First-principles data

scalar-relativistic r2SCAN predicts that an isolated pair of neutral Rh and I atoms (lowest electronic state found, head-on collision, by centre-of-mass energy) (remark: not checked against measurements) has a r_min at 1000 eV of 0.717 angstrom and a r_min at 3000 eV of 0.518 angstrom. scalar-relativistic r2SCAN predicts that an isolated system of one neutral scandium atom and one neutral iodine atom (lowest electronic state found, head-on collision, by centre-of-mass energy) (remark: not checked against measurements) has a r_min at 1 eV of 1.987 angstrom, a r_min at 3 eV of 1.903 angstrom, a r_min at 10 eV of 1.723 angstrom, a r_min at 30 eV of 1.474 angstrom, a r_min at 100 eV of 1.156 angstrom and a r_min at 300 eV of 0.871 angstrom.